Calculated properties

- tetragonal Nb4N3, +1.5% uniaxial deformation along [110]: PET-OMat-S (machine-learned potential) strain-induced change in total energy 2.433 meV/atom, uniaxial stress σ (positive in tension) 4.084 GPa
- Bi2Ca5O2 [P4/mmm], (001) in-plane biaxial strain of +2.4%: PBEsol+D3 strain-induced change in total energy 11.15 meV/atom, direction-averaged in-plane stress σ_ip (positive for tension) 3.079 GPa